First-principles data

Formula; Symmetry; Theory; Remark; Formation energy [eV per atom]; measured
Fe2GaSb; Pmn21, #31; vdW-DF-cx; doubtful: it includes the strain energy of another functional's geometry; 0.1; -
MgCoZn8O10; P3m1, #156; PBE+U; -; -1.9; -
Ga3AlPAs3; Cm; PBE+D3(BJ); doubtful: it includes the strain energy of another functional's geometry; -0.4; -
PbIn4Te7; P-3m1, #164; PBE+D3; doubtful: it includes the strain energy of another functional's geometry; -0.3; -
Ag3NbS2Te2; Cmm2, #35; PET-OMat-S (machine-learned potential); -; -0.3; -
BiRuO3; R3c, #161; PBEsol; doubtful: it includes the strain energy of another functional's geometry; -1.1; -
AgAuPd2In8; P422, #89; PBE; doubtful: it includes the strain energy of another functional's geometry; -0.2; -
lithium aluminum iodide; I41md, #109; LDA; doubtful: it includes the strain energy of another functional's geometry; -1.2; -
Sn6O; P-31c; MACE-MPA-0 (machine-learned potential); -; -0.2; -
zirconium(IV) selenide; I41/amd, #141; SevenNet-0 (machine-learned potential); doubtful: it includes the strain energy of another functional's geometry; -1.2; -
SmYFe17; R3m; PBE; -; 0.0; -
19H-SiC; P3m1; PBE; doubtful: it includes the strain energy of another functional's geometry; -0.3; SiC (β, cubic, F-43m): formation enthalpy = -65.3 kJ/mol (298 K)